First-principles data

ordered W0.75Mo0.25SeTe0.75S0.25 (Pm) was studied in HSEsol, where its theoretical band gap equals 1.07 eV.

Within DFT (PBEsol), InGa2As3 (11-20) (P3m1) (6.2 Å slab) is found to have a theoretical band gap of 0.27 eV.

The I_Te defect (6-fold site) in a sheet of SnBi2Te4 (6.25% I substitution) was studied in B3LYP, where its theoretical widest gap near the Fermi level equals 1.089 eV and its theoretical gap between filled and empty levels equals 0.000 eV.

Within DFT (PBE), a neutral Sr interstitial in SrAl4O7 (C2/c) (24-atom cell, from the pure elements) (remark: doubtful: it includes the strain energy of another functional's geometry) is found to have a defect formation energy of 2.64 eV.

The (110) surface of zinc-blende GaSb (F-43m) (10.8 Å film) was studied in DFT (PBE), where its ionization energy equals 4.34 eV. In the lab, the (110) surface of GaSb (F-43m) shows an ionisation energy of 4.76 eV (single crystal, (110) face, photoelectric threshold).

The Bi_Te defect (next to 1 Cd and 3 Hg) in HgCd2STe2 (P3m1) (1 out of 8) was studied in DFT-LDA (remark: doubtful: it includes the strain energy of another functional's geometry), where its substitution energy equals 1.12 eV.

Within DFT (PBE), the Pb_Bi defect (site 1 of 2) in ScBi2FeO6 (R3) (1 out of 6) is found to have a substitution energy of 0.71 eV.

Within rev-vdW-DF2, WMoS3Se (P3m1) is found to have a lattice constant a of 3.200 Å and a lattice constant c of 12.55 Å.

Within DFT (PBEsol), the V_Mn× defect in 4H-BaMnO3 (40-atom simulation cell, with respect to the elemental phases) (remark: not the ground state; doubtful) is found to have a defect formation energy of 5.57 eV.

Within r2SCAN meta-GGA, a neutral Si vacancy (next to 3 Ge, 2 Si, 1 Ta and 4 W) in Ta2W3Ge5Si5 (Cm) (45-atom cell, from the pure elements) is found to have a defect formation energy of 2.14 eV.

Within SevenNet-0 (machine-learned potential), the Si_P defect in NbP (I41md) (1 out of 18) is found to have a substitution energy of 0.96 eV.

Within HSE06@PBE, a two-dimensional (2D) nanosheet of WSeTe (P-3m1) (2L) is found to have an electron affinity of 3.02 eV.

Within DFT (PBEsol), the Te_Se× defect (site 1 of 3) in a sheet of InSb3Se3Te3 (20-atom simulation cell, with respect to the elemental phases) is found to have a defect formation energy of 0.35 eV.

The V_Y× defect in YC6 (P63/mmc) (42-site supercell) was studied in vdW-DF, where its density of states within about 0.4 eV of the Fermi level equals 0.209 states/eV per atom.

Within PBE+D3(BJ), the V_Ti× defect in Ti2Pt3Se10 (P-3m1) (45-site supercell) is found to have a mean outward shift of the defect site's first shell of neighbours of -0.047 Å and a largest shift of a host atom of 0.232 Å.

TiO2-B (001) (12.5 Å slab) was studied in DFT-LDA (remark: doubtful: it includes the strain energy of another functional's geometry), where its surface energy equals 0.79 J/m2. As measured, TiO2 (rutile, P42/mnm) has a mean surface energy of 2.2 J/m² (anhydrous surface).